{"formula": "the gas-phase dissociation Rh(SiH3)(CO)3⁻ → Rh(CO)3⁻ + SiH3", "xc": "ωB97M-V//ωB97X-D3(BJ)", "remark": "not checked against measurements", "dissociation energy D_0 [eV]": 2.23}
{"formula": "TiAl3", "sg": "I4/mmm, #139", "case": "vacancy-mediated migration of Ag, on Al's site, paired with a vacancy of Al", "xc": "DFT-r2SCAN", "Q_Bader(Ag), lowest-energy state [e]": -1.64, "magnetic moment of the silver atom in the minimum-energy configuration [μB]": 0.01, "defect-induced volume change upon relaxation, lowest-energy state [Å³]": -0.1, "d_min(Ag-Al) in the lowest-energy configuration [Å]": 2.70, "d_min(Ag-Ti) in the lowest-energy configuration [Å]": 2.84}
{"formula": "OH-terminated amorphous HfO2 (6.7 OH nm⁻²)", "case": "reaction O-H* + SnCl4 → O-SnCl3* + HCl, 1.19 nm² cell", "xc": "HSE06-D3(BJ)//r2SCAN+rVV10", "remark": "not checked against measurements; one patch of a glass that a learned potential made", "reaction energy before product desorption, relative to the separated reactants [eV]": -0.74, "E(separated products) − E(separated reactants) [eV]": -0.63, "reaction energy for desorption of the gaseous product [eV]": 0.11}
{"formula": "one Pd atom on free-standing graphene with a divacancy rebuilt as three pentagons and three heptagons", "case": "at the transition state for passing through", "xc": "r2SCAN+rVV10", "absolute out-of-plane displacement from the sheet mid-plane [Å]": 0.08, "electrons lost by Pd according to Bader charge analysis [e]": 0.56, "local magnetic moment on the Pd atom from Hirshfeld partitioning [μB]": 0.00, "M_tot [μB]": 0, "d_min(Pd–C) [Å]": 1.94, "distortion energy of the sheet [eV]": 9.38}